N1 Ti1 (Fm-3m), (100) cleavage with Si replacing Ti atoms at the fracture plane, Si at 2.79 atoms per nm² = 1 per 4 primitive cells of the plane, no net charge, fracture between atomic planes spaced 2.12 Å, Ti+N-terminated on both sides | r²SCAN (remark: not checked against measurements) | segregation energy per Si atom from the bulk to the relaxed fracture surface (negative for an embrittler): 0.09 eV | relative shift of the relaxed separation work from the pure-crystal value: 1.3 % | relaxed W_sep (total for the two surfaces): 3.00 J m⁻²